Simulation summary

At the r²SCAN+rVV10 level, the reaction O-H* + HfCl4 → O-HfCl3* + HCl at a full inhibitor layer of iodoethane (bound by EtI → C2H5* + I*; 1.7 per nm²), less one molecule per cell, on amorphous HfO2 with 6.7 OH/nm² (slab cell with a surface area of 1.19 nm²) (remark: not checked against measurements; one patch of a glass that a learned potential made) shows a saddle-point energy relative to the isolated reactants of -0.97 eV, an E_a from the adsorbed state of 1.53 eV, a shift of the transition-state energy by the inhibitor, inhibited less uninhibited surface, each at its best site of 0.68 eV, an E(adsorbed products) − E(separated reactants) of -1.62 eV and a ΔE_rxn (separated reactants → separated products) of -1.01 eV. According to PBE0-D3(BJ)//ωB97X-D3(BJ), gas-phase negative ion formation via e⁻ + TiCl4(NH3) → TiCl3(NH3) + Cl⁻ (remark: not checked against measurements) has a thermochemical threshold at 0 K of -0.33 eV. At the ωB97M-V without VV10//ωB97X-D3(BJ) level, gaseous AlMe2(OH2) (name: aquadimethylaluminium) (remark: not checked against measurements) shows a rotationally averaged electronic polarisability in the static limit of 13.6 Å³. At the binary-encounter-Bethe (BEB) theory on Hartree-Fock orbitals with an ωB97M-V threshold level, gaseous In(PH3) (name: (phosphine)indium) (remark: not checked against measurements) shows a total electron-impact ionization cross section at the peak of 10.5 Å² and an energy of the electron-impact ionisation cross-section maximum of 54 eV. At the HSE06 ΔSCF on r²SCAN geometries level, a pair made of an O interstitial and an Al dopant on a Ga site in ZnGaInO4 (P2/m, #10) (Ga and Zn ordered in rows, charge -2, atom: O with 1 Ga at 1.87 Å, 3 Zn at 1.98 to 2.15 Å and 1 O at 2.42 Å, part of the defect) (remark: such values missed their lab check) shows an O 1s BE shift referenced to the mean over O sites in the pristine host of -2.20 eV. At the HSE06-D3(BJ)//r²SCAN+rVV10 level, the reaction In(acac)3* → In vacancy + In(acac)3(g) at a top In atom (originally bonded to 3 O and 3 F) on fluorinated bixbyite In2O3(111), with 3.4 F per nm² (1.78 nm² cell) (remark: not checked against measurements; a state may be metastable) shows a desorption energy of the etching product of 4.40 eV. At the ωB97X-D3(BJ) level, gaseous SiCl2I⁻ (singlet, anion of: dichloroiodosilyl radical) shows an E_ZPE of 0.097 eV. At the DD-PBE0 level, (O2)_i in a-InZnO (In:Zn = 1:1) (at a void-edge site hosting molecular O2 (S = 1) at q = 0, neither O coordinated to a metal, E_F = E_C, O2 gas reference) (remark: a learned potential made the glass; not checked against measurements, and a related check on crystals missed; without dispersion; one site in one model) shows an energy of formation for charge state 0 of 2.63 eV, an energy of formation for charge state -1 of 0.26 eV and an energy of formation for charge state -2 of 0.01 eV. At the scalar-relativistic PBE0 level, a single gas-phase pair of neutral Co and Ba atoms (lowest electronic state found, relative to the separated-atom limit) (remark: not checked against measurements) shows an E_int at R = 1.3 Å of 32.25 eV, an E_int at R = 1.4 Å of 19.22 eV, an E_int at R = 1.5 Å of 11.06 eV, an E_int at R = 1.6 Å of 6.036 eV, an E_int at R = 1.8 Å of 1.432 eV and an E_int at R = 2 Å of -0.044 eV. According to RPBE//rev-vdW-DF2, the C2H4/Mo(110) adsorption system (remark: the same calculation in rev-vdW-DF2 missed its lab check on binding energies) has a harmonic-oscillator adsorption free energy at 10 Pa, 200 °C of 0.24 eV, a harmonic-oscillator adsorption free energy at 10 Pa, 300 °C of 0.50 eV and a harmonic-oscillator adsorption free energy at 10 Pa, 400 °C of 0.75 eV. According to r²SCAN+rVV10, TiCl4 adsorbed on fluorinated hexagonal La2O3(0001), with 15.0 F per nm² (molecular adsorption, coverage 0.83 nm⁻²) (remark: one of several forms of this termination; the surface is metastable, as it has a lower form) has a d_min(Cl_ads-La_surf) of 3.07 Å, a d_min(Ti_ads-F_surf) of 2.10 Å and a largest Δr(Ti–Cl) upon adsorption of 0.065 Å. According to HSE06 on r²SCAN geometries (VASP), interstitial H at the coherent twin boundary on (111) in Si (Fd-3m) (charge +1, relative to its lowest site in the bulk) (remark: not checked against measurements) has a site energy at 0.0 Å from the fault center with 2 Si neighbors of -0.051 eV.